DFT results

near-interfacial O_i defect in the SiO₂-on-4H-SiC(11̄00) structure, 0.0 Å into the 4H-SiC from interface 2, bonded to 1 C + 1 Si at charge +1, bonded to 2 Si at charge -2 / hybrid DFT (HSE06) (remark: one site in one model; its rebonding leaves an atom further out short of a bond; its depth differs with its charge; this method missed its lab check) / A_iso(C1̄3) at the site of maximum spin density, q = -1 108.3 MHz
carbon on the oxygen site with added hydrogen near the interface of a-HfO₂ on a-InGaZn₄O₇, 0.2 Å into the amorphous HfO2 from interface 1 / hybrid DFT (HSE06) (remark: one site in one model; its depth differs with its charge; this method missed its lab check) / A_iso(C1̄3) at the site of maximum spin density, q = 0 36.1 MHz